Computed values

1. La6GeBi2Te3 in C2/m, neutral Ge-on-Bi antisite defect (Ge_Bi), 36-atom cell, μi = μi(pure element): HSE06 hybrid DFT (remark: doubtful: it includes the strain energy of another functional's geometry) formation energy 0.39 eV
2. SrBiBS4 in C2/m, (110) face, 11.2 Å thick: PBEsol+D3(BJ) (remark: doubtful: it includes the strain energy of another functional's geometry) surface energy 0.62 J/m²
3. RhAuCuZn in F-43m, (110) surface, 6.4 Å film: HSE12s theoretical band gap 0.00 eV
4. intermetallic HfZr2Ga2 in P4/mbm, substitutional Sn impurity at the Ga site (Sn_Ga), 1 of 12 replaced: vdW-DF3-opt1 (remark: doubtful: it includes the strain energy of another functional's geometry) substitution energy 0.10 eV